{"compound": "bulk ZnO (P63mc) in which titanium occupies 6.25% of the zinc positions (impurity density 2.6×10²¹ cm⁻³)", "system": "periodic array of neutral dopants, at the undoped r2SCAN lattice, no spin-orbit coupling", "method": "LAK on r²SCAN geometries", "remark": "not checked against measurements; dopant states pin the Fermi level, so the carrier count is an estimate", "doping-induced energy shift of the lowest VBM sublevel, majority spin [eV]": -0.610, "spectral weight of the lowest level of the split valence band edge (majority spin) [%]": 8, "ΔE on doping, 2nd-lowest split VBM level (majority spin) [eV]": -0.023, "spectral weight of the second-lowest VBM-derived level (majority spin) [%]": 73}
{"compound": "Pca21-phase Hf0.5Zr0.5O2 doped with 6.25% Y and 6.25% Ga (cation-site basis) and containing 3.12% compensating O vacancies (O-site basis)", "system": "stress-free, one quasi-random Hf14Zr14Y2Ga2O62 cell, single domain, axis 1 the long one and 3 along the polarization as counted from fluorite", "method": "r²SCAN+rVV10", "remark": "not checked against measurements", "stress-form piezoelectric constant (e33) [C m⁻²]": -1.10, "stress-form piezoelectric constant (e31) [C m⁻²]": -0.84, "stress-form piezoelectric constant (e32) [C m⁻²]": -1.72, "stress-form piezoelectric constant (e15) [C m⁻²]": 0.00, "stress-form piezoelectric constant (e24) [C m⁻²]": 0.70}
{"compound": "aqueous-phase oxidation of GeH2(SiH3)-SiH3 (a model cluster for SiGe) with HOCl at the Ge-Si bond", "system": "3 further explicit waters, etchant at 1 mol/L, one-step oxidation", "method": "ωB97M-V/SMD//B3LYP-D4", "remark": "this method missed its lab check", "ΔGRC relative to isolated reactants (T = 25 °C) [kJ/mol]": 29.3, "Gibbs energy of the transition state relative to the separated reactants (Ge-O forms, Si-O forms, Ge-Si breaks, O-Cl breaks and H transfer, 25 °C) [kJ/mol]": 103.0, "Gibbs energy ΔG of the post-reactive complex relative to the reactants at infinite separation (25 °C) [kJ/mol]": -334.7}
{"compound": "HCl adsorbed on Si-terminated tetragonal MoSi2(112) precovered with 4.8 Si per nm²", "system": "1.24 nm² cell", "method": "r²SCAN+rVV10//rev-vdW-DF2", "remark": "the same calculation in rev-vdW-DF2 missed its lab check on clean surfaces", "adsorption energy (negative values indicate binding) [eV]": -0.36, "weakening of adsorption relative to the clean surface (positive if weaker) [eV]": -0.07}
{"compound": "clean NiSi(010) (Pnma setting, b the shortest axis)", "system": "surface Si atom (bonded to 4 Ni, and to O of the adsorbate; 0.1 Å above the adsorbate-free surface's top heavy atom) beside reacted NO (split into N (on Ni and Si) and O (on Si)), coverage 0.89 per nm²", "method": "PBEsol ΔSCF on r²SCAN+rVV10 geometries", "remark": "its lab check passed, but had no case like this; the thin slab distorts; the surface is metastable, as it has a lower form; other products may be lower", "binding energy Eb of the silicon 2p3/2 level with respect to the Fermi energy after calibration to one experimental line [eV]": 99.97, "Si 2p3/2 CLS relative to the substrate component [eV]": 0.20}
{"compound": "alpha-Al2O3", "space_group": "R-3c", "system": "Pd on Al's site, net spin 0 μB at charge +1 and 1 μB at charge 0", "method": "HISS", "remark": "such values missed their lab check", "PL band width W(0 K) for hole capture by the 0 state [eV]": 0.75}
{"compound": "a-Si3N4 with 4.3 NH2/nm² and 4.3 NH/nm²", "system": "reaction N-H* + Si2Cl6 → N-SiCl3* + SiHCl3, 1.16 nm² cell", "method": "HSE06-D3(BJ)//r²SCAN+rVV10", "remark": "not checked against measurements; its edge-sharing tetrahedra may be unusually reactive; one patch of a glass that a learned potential made; the slab has a lower form", "adsorbed-product state energy with respect to the isolated reactants [eV]": -1.73, "ΔEr for non-interacting reactants going to non-interacting products [eV]": -1.15, "gaseous product desorption energy [eV]": 0.58}
{"compound": "wurtzite zinc oxide", "space_group": "P6_3mc", "system": "Ta_{Zn}, charge +3, atom: Zn with 3 O at 1.90 Å, 5.4 Å from the defect", "method": "HSE06 ΔSCF on r²SCAN geometries", "remark": "such values missed their lab check, which had only other elements", "change in zinc 2p binding energy from its perfect-crystal value [eV]": 1.73}
{"compound": "Lu8Te", "space_group": "P-62m", "system": "r2SCAN structure", "method": "LAK + Boltzmann transport with a constant mean free path", "remark": "the same calculation in r2SCAN missed its lab check; so anisotropic that a polycrystal's value can lie far from the mean", "effective carrier density derived from the magnitude of the averaged Hall coefficient at 295 K [×10²² cm⁻³]": 3.59, "Hall mobility μH at 295 K per nanometer of mean free path [cm²/Vs]": 0.778}
{"compound": "the gas-phase dissociation NbOF2 → NbF2 + O", "method": "ωB97M-V//ωB97X-D3(BJ)", "remark": "not checked against measurements", "BDE at 0 K [eV]": 7.13}
{"compound": "unsupported 6-cation-layer Hf0.5Zr0.5O2 (001) slab cleaved from the tetragonal P42/nmc phase", "system": "indexed on a 3.6 × 3.6 × 5.2 Å cell, Hf and Zr in alternate planes, at -3% biaxial strain, bare", "method": "r²SCAN+rVV10", "remark": "not checked against measurements", "average cation Bader charge in cation layer 1 from the surface (averaged over both surfaces) [e]": 2.58, "average cation Bader charge in cation layer 2 from the surface (averaged over both surfaces) [e]": 2.65, "average cation Bader charge in cation layer 3 from the surface (averaged over both surfaces) [e]": 2.66}
{"compound": "MeOH adsorbed on α-cristobalite SiO2(101) with 4.9 F per nm²", "system": "coverage 0.61 per nm², intact", "method": "ωB97M-V//r²SCAN+rVV10", "remark": "not checked against measurements", "E_ads (negative for stable adsorption) [eV]": -0.44}
{"compound": "wurtzite ZnO with Sc on 4.17% of the cation sites and compensating vacancies on 2.08% of the cation sites", "system": "stress-free, one quasi-random Zn45Sc2O48 cell", "method": "DFT-PBEsol", "a-axis lattice parameter [Å]": 3.243, "unit-cell dimension along the c axis [Å]": 5.196}
{"compound": "a-SiCN:H with 21 at.% H (modeled as Si46N32C26H28)", "system": "reaction Si-N + NH3 → Si-NH2 + H-N of one molecule with one Si-N bond, at one 1.84 Å bond picked for a low transition state, with the attacked Si bonded to 1 N and 3 C, and the leaving N to 3 Si at angles of 84° and 132° to the bond", "method": "PBE0-D3(BJ) on r²SCAN+rVV10 geometries", "remark": "barely checked against measurements; the glass is a bond-switching model; this glass's gap and easiest reactions may be those of defects; probably about 0.2 eV too low, to judge by coupled cluster on molecules", "reaction barrier measured from the free molecule and the empty glass [eV]": -0.22, "ETS − E(lowest state of the molecule beside the bond) [eV]": 0.27}
{"compound": "InAl7N8", "space_group": "Cm", "system": "Bi on In's site, an ordered alloy", "method": "hybrid DFT (HSE06)", "max. stable charge state q [e]": 2, "lowest value of q among the stable charge states [e]": 0.00}
{"compound": "Ta2B", "space_group": "I4/mcm", "system": "r2SCAN structure", "method": "LAK + Boltzmann transport with a constant mean free path", "remark": "not checked against measurements; the lattice has imaginary phonons at 295 K in one or more functionals", "relative resistivity change in a transverse magnetic field (orbital effect, averaged over three axes, B times mean free path of 100 T nm) [%]": 1.2, "relative resistivity change in a transverse magnetic field (orbital effect, averaged over three axes, B times mean free path of 1000 T nm) [%]": 31, "orbital Δρ∥/ρ0 averaged over three axes at Bℓ = 100 T·nm [%]": 0.94, "orbital Δρ∥/ρ0 averaged over three axes at Bℓ = 1000 T·nm [%]": 25}
{"compound": "CrB-type YGe", "system": "r2SCAN structure, axes c < a < b", "method": "PBEsol + Boltzmann transport with a constant mean free path", "remark": "the same calculation in r2SCAN missed its lab check; a component's sign depends on the scattering that is assumed; so anisotropic that a polycrystal's value can lie far from the mean", "ordinary Hall coefficient for B ∥ a and ωcτ ≪ 1 at 295 K (RH < 0 for electrons) [×10⁻¹⁰ m³/C]": -0.492, "ordinary RH (B ∥ b, B → 0, 295 K) [×10⁻¹⁰ m³/C]": 1.29, "low-field ordinary Hall coefficient RH at 295 K for B ∥ c [×10⁻¹⁰ m³/C]": 4.43, "low-field ordinary Hall constant at 295 K, averaged over field directions (positive if hole-like) [×10⁻¹⁰ m³/C]": 1.74}
{"compound": "hydrogenation of the surface acac ligand to Hacac* by H2O*, leaving OH*, on Rh(211)", "system": "Hacac: acetylacetone (enol), acac: acetylacetonate", "method": "harmonic transition-state theory on rev-vdW-DF2", "remark": "this method missed its lab check on barriers", "log10 k_fwd (s⁻¹ per site, unit coverages) at 200 °C": 9.8, "log10 k_fwd (s⁻¹ per site, unit coverages) at 300 °C": 10.1, "log10 k_fwd (s⁻¹ per site, unit coverages) at 400 °C": 10.3, "300 °C reverse rate constant per site at unit coverages, log10(k/s⁻¹)": 9.9}
{"compound": "clean Ru(10-10)", "system": "etch step CCl4(g) → CCl (on 3 Ru) + 3 Cl (each on 2 Ru) (CCl4 breaking its C-Cl bond), 0.92 nm² cell", "method": "r²SCAN+rVV10", "remark": "not checked against measurements; r2SCAN+rVV10's magnetism here may be an artefact", "ΔE_ads before reaction (negative if bound) [eV]": -1.54}
{"compound": "gas-phase reaction Rh(thd)3 → Rh(thd)2 + thd", "system": "thd: 2,2,6,6-tetramethyl-3,5-heptanedionato", "method": "PBE0-D3(BJ)", "r(Rh-O), leaving ligand, reactant geometry [Å]": 1.983, "total bond order to the leaving ligand (Wiberg-Mayer analysis)": 0.84, "atoms-in-molecules (AIM) charge on the leaving ligand in the reactant [e]": -0.51, "vertical electronic dissociation energy (unrelaxed fragments) [kJ/mol]": 465}
{"compound": "diamond cubic Si", "space_group": "Fd-3m", "system": "vacancy of Si next to interstitial H, charge 0, Cs symmetry, local vibrational mode: the highest of 3, mainly a stretch of Si-H", "method": "DFT (r2SCAN)", "harmonic frequency shift on replacing the defect's hydrogen with deuterium [1/cm]": -607.7, "harmonic isotopic frequency ratio ω_H/ωD (D substituted for the H atom of the defect)": 1.391, "change in harmonic wavenumber when one silicon-28 atom 1.49 Å from the defect's hydrogen is replaced by silicon-30 [1/cm]": -2.3}
{"compound": "gas-phase reaction Si(iPr)F3 → SiF3 + iPr", "method": "a collision-limit estimate on ωB97M-V//PBE0-D3(BJ)", "remark": "not checked against measurements", "log10 k∞ (s⁻¹), upper bound, 200 °C": -24.2, "log10 k∞ (s⁻¹), upper bound, 300 °C": -16.5, "log10 k∞ (s⁻¹), upper bound, 400 °C": -11.1}
{"compound": "low-k organosilicate glass (SiCOH) with a 1:3 CH3:Si ratio (Si30C10O55H30 supercell)", "system": "one CO molecule, at one cell's bottleneck, centred 0.71 Å from the nearest atom of the undisturbed glass, closest contact C to H 2.41 Å", "method": "transition-state theory on r²SCAN+rVV10", "remark": "not checked against measurements; the glass is a bond-switching model; the gas only turns or shifts at the saddle; a lower path may be missing; uncertain by an order of magnitude or more; a real film may be far more permeable", "base-10 logarithm of the gas permeability of that cell in mol/(m·s·Pa) at 25 °C in the dilute limit": -22.8, "base-10 logarithm of the gas permeability of that cell in mol/(m·s·Pa) at 200 °C in the dilute limit": -19.7, "base-10 logarithm of the gas permeability of that cell in mol/(m·s·Pa) at 400 °C in the dilute limit": -18.1}
{"compound": "180° DW on (10-10) in wurtzite-type Al0.833Ca0.083Hf0.083N", "system": "the zigzag inversion boundary IDB*, one random arrangement of 216 sites", "method": "r²SCAN on r²SCAN+rVV10 geometries", "remark": "not checked against measurements", "DW energy [mJ/m²]": 183, "mean barrier for uniform one-step translation of the domain wall without kinks or nuclei [mJ/m²]": 401}
{"compound": "binding of C2H2N3⁻ to [Cu(C2H3N3)(OH)] in water to give [Cu(C2H2N3)2]⁻ and H2O", "system": "ligand, in any protonation state: 1,2,4-triazole", "method": "ωB97M-V/SMD//B3LYP-D4 with 12 explicit outer waters", "remark": "this method missed its lab check; the method's mean absolute error on like measurements is 1.8 log units", "common logarithm of the equilibrium binding constant at 25 °C": 9.7, "standard reaction free energy ΔG° at 25 °C [kJ/mol]": -55.3}
{"compound": "an O vacancy in amorphous In-Ga-Zn oxide (In:Ga:Zn = 2:1:2)", "system": "161-atom sample no. 7", "method": "HSE06 (relaxed in HSE06)", "remark": "a learned potential made the glass; not checked against measurements; the RPA puts such levels lower in energy; corrected for the glass's own relaxation", "thermodynamic (+2/0) level measured downwards from the conduction band minimum, with the site optimized separately for each charge state [eV]": -0.12}
{"compound": "rutile tin dioxide", "space_group": "P4_2/mnm", "system": "v_{Sn}, charge -3, spin 1/2, about C1 symmetry, nucleus: Sn with 6 O at 2.01 to 2.08 Å, 2.06 Å from the atom with the most spin", "method": "hybrid DFT (HSE06)", "net unpaired spin inside the atomic Voronoi polyhedron [electrons]": -0.007, "PAW-sphere s spin population of the atom [electrons]": -0.006, "net p-electron spin within the atom's projector augmented-wave sphere [electrons]": -0.008, "f-orbital spin population in the atom's PAW sphere [electrons]": 0.003}
{"compound": "aqueous cleavage of the Ge-Ge bond of Ge(GeH3)(OH)2-GeH3 (a cluster model of germanium) by HF with acetic acid", "system": "3 further explicit waters, etchant at 1 mol/L, its parts already together, associative path", "method": "ωB97M-V/C-PCM//B3LYP-D4", "remark": "this method missed its lab check; ωB97M-V's barriers for Ge and SiGe are far above those from measured etch rates", "maximum Gibbs energy rise from the reactants or any minimum to a later transition state at 25 °C [kJ/mol]": 144.8, "log₁₀(k_TST/s⁻¹) per bond (25 °C, [preassociated etchant] = 1 M)": -12.6}
{"compound": "bare TiN(100)", "system": "reaction hexyne → C6H9* + H* (by C-H scission, on the surface's metal atoms; hexyne = 3-hexyne), 1.16 nm² cell", "method": "r²SCAN+rVV10", "remark": "this method missed its lab check on barriers", "Ea from the adsorbed state [eV]": 1.34, "apparent barrier (transition state vs. separated reactants) [eV]": 0.21}
{"compound": "Si0.5Ge0.5(100)-(2×1) with one H per dimer atom, after Cl substitution of 6.5 H per nm²", "system": "1.23 nm² cell", "method": "r²SCAN+rVV10", "remark": "one random arrangement of the alloy; this method missed its lab check on level shifts", "shift of the vacuum level from the unmodified surface, relative to the potential deep in the slab [eV]": 1.35}
{"compound": "P at the Rh(111)/3C-SiC(111) coincidence interface with Si-terminated SiC", "system": "most stable site, one solute atom per 0.75 nm², matched at 4:3 surface cells, rotated by 30°, SiC strained by 0.7% and 0.7%", "method": "DFT (r2SCAN)", "remark": "an idealized interface, with no sites tried inside the SiC", "d_min(P-Rh) at the P solute [Å]": 2.40, "d_min(P-C) at the P solute [Å]": 3.25, "d_min(P-Si) at the P solute [Å]": 3.25, "q_Bader of the P solute [e]": -0.01, "Hirshfeld magnetic moment on the P solute atom [Bohr magnetons]": 0.00, "Voronoi volume of the P solute [Å^3]": 13.5}
{"compound": "SiO2 on Si(001) under 1.5% biaxial tension", "system": "Si atom (bonded to 2 O at 1.65 Å and 2 Si at 2.31 to 2.37 Å; 0.6 Å into the amorphous SiO2 from the interface) in a stack", "method": "HSE06 ΔSCF", "remark": "atoms' shifts narrowly missed their lab check; one small model of the interface; the frozen core made Si's shifts 12% too large in test molecules; includes this model's interface dipole", "core-level shift (CLS) of Si 2p from its mean binding energy at interior sites of the silicon layer [eV]": 1.75}